- AlScY (space group Cmcm, #63): r2SCAN+rVV10 shear modulus 42 GPa, E-modulus 103 GPa
- LiPd6Pb (space group P63/mmc): r2SCAN cell volume per atom 15.8 A^3/atom
- EuOBr (europium(III) oxybromide) (space group P4/nmm, #129): r2SCAN (remark: the magnetic order is undecided) total magnetic moment per atom 2.00 Bohr magnetons per atom
- Ti4Tl2O9 (space group C2/m, #12): r2SCAN+rVV10 ρ_calc 6.03 g/cm3, E_compound − E_competing phases 3 meV/atom, atomisation energy per atom 6.21 eV atom⁻¹
- Sb8Te3 (space group R-3m, #166): r2SCAN+rVV10 formation enthalpy -0.06 eV atom⁻¹
- CuMg2 (space group Fddd, #70), (1 0 1) face: r2SCAN surface energy σ 1.00 J/m^2
- Ga2CoFe5 (space group Pbam, #55), (2 0 1) face: r2SCAN electron work function 4.76 eV
- CaAlO4B (space group Ccc2, #37): derived from HSE06, and from the study of self-trapping (r2SCAN, with the carrier's self-interaction removed), with any spin-orbit correction calculated E_g (incl. any SOC shift) − STH level depth 3.93 eV
- In3ScS6 (space group R3, #146): DD-r2SCANH with spin-orbit coupling calculated band gap E_g 2.59 eV
- Zn2Ag9Sr (space group I4_1/amd, #141): PBEsol average energy of a set of vacancies 0.91 eV
- AgTlO2 (space group R-3m, #166): HSE06 with spin-orbit coupling where it matters, over all directions electron band mass 0.24 m0
- Mo12VSi23 (space group P1, #1): r2SCAN calculated band gap E_g 0.00 eV
- SnK2Te5 (space group I4/mcm, #140): an optimally tuned hybrid (PBE-based) tuned fraction of short-range exact exchange 32.5 %, spatial spread of the Wannier orbital on which the hybrid functional is tuned 2.89 Å²
- beta-Cu3Ti: r2SCAN formation enthalpy -0.10 eV atom⁻¹
- InCo8B15O32 (space group P1, #1): r2SCAN+U ρ_calc 4.56 g/cm3
- HgInGaS4 (space group I-4), (211) surface: r2SCAN+rVV10 (remark: perhaps lowered by a distortion) surface energy σ 0.57 J/m^2
- Nb2Ti3B6 (space group Cmmm, #65), C interstitial (C_i): r2SCAN binding energy of a single interstitial C atom -0.97 eV, effective volume of one added carbon atom 7.2 Å3, change in total magnetic moment of the cell on adding one C atom 0.00 Bohr magnetons
- LaYO3 (lanthanum yttriate) (space group Ibca, #73): derived from HSE06, and from the study of doping limits (r2SCAN, against HSE06's band edges) energy difference between the n-type and p-type doping limits 4.24 eV
- OsNb15B16 (space group Cmm2, #35): r2SCAN, harmonic lowest Γ-point optical phonon frequency (r2SCAN, negative if imaginary) 103 cm-1, max. phonon frequency at q = 0 (r2SCAN, without NAC) 669 cm-1, ω_min at cell-doubling q-points (r2SCAN, negative if imaginary) 84 cm-1, r2SCAN most negative phonon frequency (0 if no imaginary modes) 0 cm-1, maximum phonon frequency (r2SCAN) 682 cm-1, r2SCAN phonon frequency averaged over all modes 391 cm-1
- rhombohedral holmium oxide fluoride: vdW-DF3-opt2 ρ_calc 8.61 g/cm3, E_compound − E_competing phases -30 meV/atom [experimental value: HoOF (phase not stated): density 8.4 g/cm³]
- BaSnB2O6 (space group R-3, #148): G0W0 with spin-orbit coupling calculated band gap E_g 6.80 eV
- Al3FeSc4 (space group P4/mmm, #123): r2SCAN cell volume per atom 18.6 A^3/atom
- Ni2CaO4 (space group Cmcm, #63): r2SCAN (remark: the magnetic order is undecided) largest local moment 0.92 Bohr magnetons, saturation magnetisation μ_0M_s 0.34 T, absolute DOS spin polarization at E_F 100 %, energy of the lowest non-ferromagnetic order relative to the ferromagnetic state 4 meV per magnetic atom
- ordered In0.0625Al1.9375GeS (space group P2, #3): r2SCANh formation enthalpy -0.52 eV atom⁻¹
- GaNb4C2 (space group Cmcm, #63): r2SCAN total magnetic moment per atom 0.00 Bohr magnetons per atom
- NbLi7O6 (space group P1, #1), (1 -2 1) face: r2SCAN+rVV10 ionisation potential from a semi-local functional 5.64 eV, χ (semilocal DFT) 1.33 eV
- Nb3CsO8 (space group P2_1/m, #11): r2SCAN total magnetic moment per atom 0.00 Bohr magnetons per atom
- GaZnPS (space group R3m, #160): HSE06 hole Fermi surface complexity factor (HSE06) 1.3, smallest eigenvalue of the HSE06 hole effective mass tensor 0.38 m0, m_h* in the heaviest direction (HSE06) 1.93 m0, smallest HSE06-calculated vertical energy distance from the hole band to the next band near the VB edge 0.06 eV, assured N_v*K* for holes (HSE06) 1.3, assured HSE06 hole DOS effective mass 0.61 m0
- NiGeO3 (space group R-3, #148): HSE06 largest local moment 1.71 Bohr magnetons, saturation magnetisation μ_0M_s 0.00 T, energy of the lowest non-ferromagnetic order relative to the ferromagnetic state -2 meV per magnetic atom
- BaS2 (barium disulfide) (space group C2/c, #15): r2SCAN+rVV10 total magnetic moment per atom 0.00 Bohr magnetons per atom
- Fe7Mn6 (space group R-3m, #166), (0001) face: r2SCAN ΔE_ads(COOH) at the r²SCAN level -1.92 eV, ΔE_ads(HCOO) at the r²SCAN level -2.83 eV, r2SCAN adsorption energy difference (COOH minus HCOO) 0.909 eV
- Sn2InRh2 (space group Pmmn, #59), no spin: r2SCAN cell volume per atom 19.4 A^3/atom